Calculated properties

At the DFT (r2SCAN) level, the (100) surface of rock-salt YP (space group Fm-3m) shows an electron work function of 4.0 eV.
At the DFT (r2SCAN) level, a (30-31)-oriented surface of α2-Ti$_3$Ga shows an electron work function of 4.1 eV.